Calculated properties

[HSE] intralayer interstitial Al in free-standing monolayer MoSe₂ (2H phase) (remark: the same atoms are lower as another defect; such sites, shapes and spins missed their lab check): d_NN(Al–Mo), q = -1 = 2.33 Å, Al Bader charge, charge state -1 = 2.26 e
[DD-RSH-CAM] 2H-MoTe₂ (P6₃/mmc), Al interstitial defect (remark: this charge state isn't settled): minimum Al–Mo interatomic distance in charge state 0 = 2.40 Å, minimum Al–Mo interatomic distance in charge state -1 = 2.40 Å